Relaxed structures from a DFT study of an O vacancy holding one H in amorphous In-Sn oxide (In:Sn = 5:1)

They can include metastable forms and reference structures, such as a clean host or a free molecule. Learned potentials proposed many of the starting structures, and made any amorphous part.

A periodic cell (HIn50O94Sn10, charge +1), relaxed in r2SCAN:
155
Lattice="12.685 0 0 0 12.685 0 0 0 12.685" pbc="T T T"
O 1.597 6.604 0.12
O 1.784 2.821 0.229
Sn 9.709 9.791 0.195
O 9.991 2.495 0.26
In 7.479 12.113 0.334
O 6.67 6.665 0.681
In 8.13 3.368 0.756
In 3.164 7.907 0.888
O 3.873 5.362 1.01
In 8.966 6.433 1.029
O 5.566 12.191 0.996
O 2.266 12.658 0.982
In 10.22 0.689 1.222
O 12.279 4.572 1.172
In 1.721 4.748 1.193
O 1.268 9.125 1.181
O 3.729 10.059 1.17
O 8.01 1.217 1.286
O 6.44 9.288 1.342
O 11.366 9.483 1.32
O 4.482 2.231 1.385
O 9.325 11.311 1.465
O 12.307 0.867 1.584
O 6.601 3.633 2.241
O 9.137 4.612 2.25
In 0.027 7.756 2.182
In 2.064 10.794 2.284
O 10.867 6.767 2.411
In 5.349 10.712 2.511
In 3.071 1.343 2.587
In 4.568 4.149 2.568
Sn 6.377 7.707 2.592
O 8.424 7.722 2.59
O 4.297 7.845 2.697
In 6.562 1.435 2.81
O 2.408 3.559 2.873
In 11.154 4.631 2.905
O 1.689 6.633 2.851
In 10.894 10.836 2.941
O 10.453 0.216 3.35
O 3.677 11.84 3.262
O 6.726 12.118 3.421
O 0.202 11.204 3.48
In 12.539 0.914 3.754
O 6.418 6.101 3.803
O 4.85 2.075 3.932
In 7.803 4.447 3.898
O 8.171 2.317 4.039
O 11.153 2.799 3.98
Sn 9.861 7.72 3.989
O 6.372 9.349 3.987
O 9.55 9.76 4.026
O 2.103 9.32 4.135
O 1.855 0.885 4.187
Sn 2.991 7.441 4.22
O 12.058 8.349 4.162
O 3.875 5.429 4.267
In 7.942 10.975 4.543
O 12.456 5.146 4.555
In 1.975 4.524 4.679
O 9.238 5.812 4.763
Sn 9.75 1.454 4.886
Sn 0.387 9.909 5.179
In 3.048 11.949 5.186
O 6.476 4.005 5.727
In 5.427 5.901 5.718
O 8.992 12.484 5.716
O 11.678 1.086 5.769
O 1.883 6.392 5.838
O 4.208 7.773 5.828
Sn 5.17 2.343 5.853
O 1.061 3.098 5.875
In 12.393 6.838 5.903
In 11.729 3.599 5.971
O 10.166 7.942 5.984
In 5.871 9.132 5.997
O 11.413 10.745 6.113
O 4.698 10.877 6.094
O 1.383 11.352 6.175
O 3.66 3.516 6.366
O 6.697 1.308 6.513
O 9.657 2.836 6.511
O 7.724 10.242 6.533
O 3.742 0.858 6.572
O 6.873 7.317 6.613
O 0.506 8.595 6.701
In 9.1 6.3 6.816
O 11.11 5.481 6.948
In 9.834 9.75 7.106
Sn 2.269 2.237 7.163
In 12.422 12.315 7.167
In 7.555 3.091 7.441
In 8.055 12.492 7.54
In 2.826 6.84 7.722
O 4.864 5.903 7.811
In 4.638 12.03 7.779
O 1.223 0.861 8.186
O 12.205 3.332 8.231
O 8.032 5.002 8.179
H 8.758 7.547 8.216
In 10.459 2.202 8.402
O 5.702 2.837 8.603
O 0.558 6.689 8.592
O 10.976 8.752 8.611
O 11.131 0.318 8.686
In 6.701 6.85 8.675
O 2.498 8.645 8.689
Sn 0.347 8.804 8.725
O 6.381 12.208 8.745
O 8.43 1.581 8.765
O 2.495 3.242 8.863
O 9.106 11.021 8.854
In 11.673 5.307 8.979
O 0.153 10.852 8.976
O 3.42 11.237 9.11
In 4.293 4.32 9.158
O 3.091 5.999 9.698
In 0.79 2.684 9.919
In 1.698 12.039 9.874
O 10.068 6.152 9.951
O 7.397 8.549 9.982
O 10.07 3.346 10.142
In 9.649 8.155 10.142
In 7.282 10.822 10.055
In 6.194 1.569 10.202
In 3.652 9.362 10.235
In 10.985 11.623 10.203
In 8.447 4.774 10.387
O 6.581 5.835 10.476
O 0.109 4.705 10.717
In 1.385 6.422 10.748
O 0.527 8.367 10.718
O 1.965 1.135 10.932
O 7.49 0.156 11.041
O 5.391 10.254 11.041
In 9.148 1.599 11.061
O 4.598 0.716 11.207
O 4.581 3.863 11.185
O 10.829 9.791 11.222
O 12.157 2.048 11.397
O 7.495 2.977 11.352
O 2.403 10.555 11.428
O 0.075 11.904 11.607
O 4.406 7.763 11.791
O 10.039 12.592 11.845
O 7.962 10.323 12.005
In 3.646 2.292 12.14
In 11.299 3.912 12.098
In 5.149 5.695 12.06
In 6.504 8.579 12.062
In 0.379 9.886 12.108
O 9.277 4.947 12.324
O 9.158 7.96 12.301
In 4.072 11.631 12.335
Sn 0.741 0.985 12.604

A periodic cell (HIn50O94Sn10, charge +1), relaxed in HSE06:
155
Lattice="12.685 0 0 0 12.685 0 0 0 12.685" pbc="T T T"
O 1.678 6.604 0.13
O 1.701 2.854 0.16
Sn 9.687 9.837 0.157
In 7.449 12.206 0.239
O 9.976 2.498 0.262
O 6.677 6.618 0.691
In 8.163 3.389 0.817
In 3.192 7.989 0.815
O 3.896 5.166 0.938
In 8.964 6.465 1.03
O 5.574 12.148 0.97
O 2.233 12.659 0.992
In 10.199 0.689 1.192
O 12.282 4.594 1.192
In 1.728 4.745 1.194
O 1.267 9.104 1.19
O 11.379 9.521 1.231
O 3.718 10.076 1.173
O 7.998 1.224 1.302
O 6.399 9.234 1.315
O 4.432 2.207 1.413
O 9.342 11.34 1.428
O 12.278 0.848 1.558
In 0.055 7.747 2.223
O 6.608 3.599 2.287
O 9.135 4.64 2.279
In 2.063 10.777 2.299
O 10.874 6.795 2.419
In 5.381 10.713 2.49
In 3.087 1.284 2.616
In 4.556 4.091 2.589
O 4.259 7.746 2.624
Sn 6.351 7.673 2.575
O 8.396 7.684 2.616
In 6.653 1.434 2.911
O 2.376 3.541 2.863
In 11.148 4.638 2.911
O 1.642 6.54 2.928
In 10.918 10.846 2.874
O 10.458 0.22 3.336
O 3.681 11.814 3.266
O 6.744 12.105 3.441
O 0.205 11.172 3.459
In 12.54 0.909 3.719
O 6.389 6.097 3.814
In 7.792 4.472 3.923
O 6.339 9.333 3.936
O 9.58 9.755 3.936
O 4.886 2.063 3.962
O 11.192 2.803 3.982
Sn 9.851 7.719 3.981
O 8.225 2.342 4.079
O 2.085 9.271 4.103
O 1.843 0.857 4.175
Sn 3.001 7.416 4.198
O 12.073 8.345 4.166
O 3.857 5.371 4.286
In 7.997 10.97 4.523
In 1.89 4.589 4.597
O 12.412 5.16 4.576
O 9.216 5.829 4.78
Sn 9.802 1.457 4.9
Sn 0.385 9.888 5.169
In 3.062 11.929 5.193
O 11.719 1.065 5.734
In 5.407 5.898 5.732
O 4.238 7.765 5.75
O 8.983 12.51 5.712
O 6.487 4.015 5.756
Sn 5.191 2.352 5.876
O 1.115 3.165 5.898
O 1.878 6.405 5.852
In 12.382 6.854 5.916
In 11.761 3.602 5.986
O 10.189 7.935 5.956
In 5.894 9.129 5.956
O 11.423 10.73 6.109
O 4.678 10.838 6.097
O 1.386 11.322 6.135
O 7.808 10.139 6.428
O 3.755 0.848 6.548
O 9.733 2.828 6.52
O 3.746 3.495 6.543
O 6.699 1.341 6.576
O 6.84 7.313 6.638
O 0.496 8.598 6.716
In 9.116 6.308 6.821
O 11.126 5.49 6.97
In 9.851 9.734 7.097
In 12.437 12.299 7.137
Sn 2.279 2.231 7.174
In 7.572 3.097 7.492
In 8.114 12.525 7.559
O 4.828 5.935 7.829
In 2.781 6.813 7.753
In 4.651 12.033 7.756
O 1.253 0.814 8.114
O 8.058 5.01 8.191
H 8.753 7.557 8.195
O 12.238 3.353 8.266
In 10.513 2.212 8.419
O 6.449 11.907 8.547
O 0.551 6.704 8.623
O 10.974 8.739 8.6
O 11.182 0.325 8.67
O 8.51 1.589 8.747
O 5.768 2.883 8.684
In 6.702 6.833 8.676
O 2.492 8.617 8.724
Sn 0.333 8.805 8.738
O 9.139 11.027 8.842
O 2.496 3.166 8.91
In 11.671 5.325 8.996
O 0.16 10.84 8.979
In 4.261 4.294 9.1
O 3.419 11.286 9.098
O 3.031 5.913 9.699
In 1.678 12.047 9.842
In 0.79 2.735 9.98
O 10.078 6.195 9.959
O 7.409 8.546 9.989
In 7.28 10.812 10.035
O 10.058 3.371 10.141
In 9.637 8.185 10.134
In 3.652 9.433 10.192
In 10.959 11.644 10.18
In 8.492 4.835 10.421
In 6.058 1.866 10.465
O 6.608 5.846 10.489
O 0.088 4.736 10.745
O 0.503 8.376 10.738
In 1.376 6.442 10.772
O 1.897 1.107 10.923
O 7.365 0.281 10.965
In 9.095 1.642 11.016
O 5.373 10.248 11.035
O 4.672 3.752 11.14
O 10.765 9.809 11.175
O 4.525 0.768 11.289
O 12.133 2.057 11.403
O 7.53 3.075 11.445
O 2.392 10.57 11.42
O 0.016 11.883 11.629
O 4.441 7.723 11.78
O 9.953 12.627 11.785
In 6.503 8.574 12.041
O 7.933 10.394 11.988
In 11.303 3.909 12.132
In 5.176 5.653 12.058
In 0.353 9.887 12.127
In 3.57 2.341 12.208
O 9.099 8.013 12.317
In 4.045 11.648 12.342
O 9.339 4.982 12.355
Sn 0.706 0.957 12.588
